- bare CoSi2(111), ending in a Si-Co-Si trilayer, ordered monolayer of the carboxylic acid C5H10O2 (R-COOH → RCOO* + ½ H2, R = butyl): optB88-vdW on rev-vdW-DF2 geometries (remark: not checked against measurements; a small difference, which magnifies errors) reaction energy ΔE$_r$ per molecule inserted into the monolayer (from 3.28 to 4.10 molecules/nm², negative if downhill) -2.4 eV